Calculated properties

formula	symmetry	theory	result
MgTiPt$_{2}$ intermetallic	P4/mmm	r²SCAN	bulk resistivity times mean free path along the axis where the product is largest 15.8 ×10⁻¹⁶ Ω m²
MnAu$_{3}$Te$_{4}$ (manganese gold telluride)	P-43m	r²SCAN+rVV10	K$_{0}$ 38 GPa